Relaxed structures from a DFT study of Co(tmeda)Cl2 adsorbed on Co/Si-terminated CoSi(100) precovered with 5.1 CH3 per nm²

They can include metastable forms and reference structures, such as a clean host or a free molecule. Learned potentials proposed many of the starting structures, and made any amorphous part.

A slab (C14Cl2Co65H40N2Si64, net moment 1 μB), relaxed in rev-vdW-DF2 with the first 64 atoms held:
187
Lattice="12.4992 0 0 0 12.4992 0 0 0 30" pbc="T T F"
Co 0 2.219 6
Co 6.25 2.219 6
Co 3.125 5.344 6
Co 9.374 5.344 6
Co 0 8.469 6
Co 6.25 8.469 6
Co 3.125 11.594 6
Co 9.374 11.594 6
Si 0.983 0 6.055
Si 7.232 0 6.055
Si 4.107 3.125 6.055
Si 10.357 3.125 6.055
Si 0.983 6.25 6.055
Si 7.232 6.25 6.055
Si 4.107 9.374 6.055
Si 10.357 9.374 6.055
Si 4.687 0.58 6.874
Si 10.937 0.58 6.874
Co 2.468 1.562 6.929
Co 8.718 1.562 6.929
Si 1.562 3.704 6.874
Si 7.812 3.704 6.874
Co 5.593 4.687 6.929
Co 11.842 4.687 6.929
Si 4.687 6.829 6.874
Si 10.937 6.829 6.874
Co 2.468 7.812 6.929
Co 8.718 7.812 6.929
Si 1.562 9.954 6.874
Si 7.812 9.954 6.874
Co 5.593 10.937 6.929
Co 11.842 10.937 6.929
Co 4.687 2.468 8.21
Co 10.937 2.468 8.21
Co 1.562 5.593 8.21
Co 7.812 5.593 8.21
Co 4.687 8.718 8.21
Co 10.937 8.718 8.21
Co 1.562 11.842 8.21
Co 7.812 11.842 8.21
Si 0.58 1.562 8.264
Si 6.829 1.562 8.264
Si 3.704 4.687 8.264
Si 9.954 4.687 8.264
Si 0.58 7.812 8.264
Si 6.829 7.812 8.264
Si 3.704 10.937 8.264
Si 9.954 10.937 8.264
Co 5.344 0 9.139
Co 11.594 0 9.139
Si 3.125 0.983 9.084
Si 9.374 0.983 9.084
Co 2.219 3.125 9.139
Co 8.469 3.125 9.139
Si 0 4.107 9.084
Si 6.25 4.107 9.084
Co 5.344 6.25 9.139
Co 11.594 6.25 9.139
Si 3.125 7.232 9.084
Si 9.374 7.232 9.084
Co 2.219 9.374 9.139
Co 8.469 9.374 9.139
Si 0 10.357 9.084
Si 6.25 10.357 9.084
Co 0.019 2.227 10.414
Co 6.268 2.227 10.414
Co 3.144 5.352 10.414
Co 9.392 5.352 10.414
Co 0.018 8.477 10.414
Co 6.268 8.476 10.415
Co 3.144 11.601 10.414
Co 9.393 11.602 10.414
Si 4.109 3.121 10.486
Si 10.358 3.12 10.485
Si 0.984 6.246 10.485
Si 7.233 6.245 10.486
Si 4.109 9.37 10.486
Si 10.358 9.371 10.486
Si 0.984 12.495 10.485
Si 7.233 12.495 10.486
Si 4.707 0.555 11.32
Si 10.956 0.555 11.32
Co 8.736 1.522 11.35
Si 1.583 3.68 11.319
Si 7.83 3.68 11.321
Co 11.859 4.647 11.346
Si 4.707 6.804 11.321
Si 10.955 6.806 11.318
Co 2.486 7.771 11.349
Co 8.735 7.771 11.349
Si 1.582 9.93 11.319
Si 7.831 9.93 11.32
Co 5.611 10.896 11.349
Co 11.86 10.896 11.349
Co 2.486 1.521 11.35
Co 5.61 4.646 11.351
Co 4.716 2.482 12.563
Co 10.967 2.484 12.563
Co 1.592 5.607 12.562
Co 7.84 5.607 12.564
Co 4.716 8.732 12.563
Co 10.966 8.733 12.562
Co 1.592 11.855 12.562
Co 7.841 11.857 12.563
Si 0.565 1.557 12.788
Si 6.814 1.561 12.79
Si 3.69 4.682 12.794
Si 9.938 4.685 12.789
Si 0.565 7.81 12.79
Si 6.813 7.808 12.79
Si 3.69 10.934 12.791
Si 9.938 10.934 12.791
Co 2.23 3.058 13.424
Co 8.483 3.058 13.423
Co 5.357 6.182 13.426
Co 11.607 6.184 13.421
Co 2.233 9.306 13.422
Co 8.482 9.307 13.423
Co 5.359 12.432 13.423
Co 11.608 12.432 13.423
Si 3.257 0.928 13.588
Si 9.503 0.928 13.586
Si 0.123 4.051 13.574
Si 6.378 4.053 13.594
Si 3.253 7.176 13.585
Si 9.502 7.178 13.584
Si 0.128 10.302 13.584
Si 6.378 10.303 13.587
H 2.188 2.725 15.212
H 8.441 2.73 15.22
C 11.994 4.802 15.246
H 5.309 5.845 15.222
H 11.572 5.88 15.204
H 2.198 8.975 15.223
H 8.444 8.98 15.217
H 5.323 12.113 15.22
H 11.573 12.107 15.218
C 2.602 1.645 15.257
C 8.859 1.653 15.26
C 5.74 4.774 15.267
C 2.617 7.899 15.263
C 8.864 7.904 15.26
C 5.737 11.034 15.259
C 11.99 11.03 15.261
H 1.776 1.054 15.679
H 8.045 1.067 15.71
H 4.936 4.18 15.727
H 11.187 4.215 15.71
H 1.804 7.307 15.709
H 8.049 7.315 15.706
H 4.921 10.449 15.706
H 11.175 10.442 15.707
H 9.715 1.731 15.948
H 0.365 4.885 15.913
H 3.474 7.975 15.949
H 0.347 11.105 15.948
H 3.435 1.724 15.974
H 6.594 4.864 15.955
H 9.717 7.982 15.951
H 6.59 11.11 15.95
H 1.607 2.717 17.693
H 12.355 3.142 17.796
H 2.253 4.957 18.114
H 0.518 5.463 18.198
C 0.745 2.812 18.362
H 0.548 1.837 18.827
C 1.39 5.102 18.773
Cl 3.944 3.118 18.87
N 1.072 3.8 19.421
H 1.657 5.847 19.532
H 11.618 4.579 19.842
C 12.396 3.957 20.32
H 11.963 2.96 20.485
Co 2.598 3.176 20.581
H 0.763 5.566 21.463
C 0.364 4.555 21.624
Cl 3.938 2.036 21.852
H 0.317 1.92 22.157
N 1.467 3.713 22.164
H 12.038 4.635 22.354
H 2.697 5.367 22.636
C 0.903 2.525 22.859
C 2.251 4.503 23.144
H 1.734 1.917 23.231
H 3.053 3.872 23.541
H 0.255 2.85 23.692
H 1.594 4.852 23.961
